We ran r²SCAN + SOC on CB electrons in LaBiO2Te [I4mm, no. 107] (remark: The undoped crystal's own electrons and holes change the coefficient by 10 μV/K or more up to 10¹⁹ per cm³ at 900 K, and the second set's often at heavier doping and lower temperature too. Those values hang on the gap, and on giving electrons and holes the same relaxation time. r2SCAN usually makes a gap too narrow. HSE06 gives these bands a gap of 1.01 eV) and found that its Seebeck coefficient at 600 K (doping 1e+18 per cm³) is -489 μV/K, its Seebeck coefficient at 600 K (doping 1e+19 per cm³) is -304 μV/K, its Seebeck coefficient at 600 K (doping 1e+20 per cm³) is -175 μV/K and its Seebeck coefficient at 600 K (doping 1e+21 per cm³) is -70 μV/K.

When hole-type charge carriers in InGeO3 [P-31m, no. 162] is calculated with r²SCAN + SOC, the Seebeck coefficient at 900 K (doping 1e+18 per cm³) is 736 μV/K, the Seebeck coefficient at 900 K (doping 1e+19 per cm³) is 538 μV/K, the Seebeck coefficient at 900 K (doping 1e+20 per cm³) is 342 μV/K and the Seebeck coefficient at 900 K (doping 1e+21 per cm³) is 160 μV/K.